Calculated properties

Compound	Case	Method	Remark	Coverage-induced shift of the transition-state energy from its clean-surface value, both relative to the gas phase [eV]
reaction HCOOH* → HCO* + OH* on Ru(0001) precovered with 3.1 Me-amd per nm²	1.59 nm² cell, Me-amd: N,N'-dimethylacetamidinate	optB88-vdW//rev-vdW-DF2	the same calculation in rev-vdW-DF2 missed its lab check on clean surfaces' barriers; it binds differently on the clean surface; the clean surface's cell may differ in width	0.56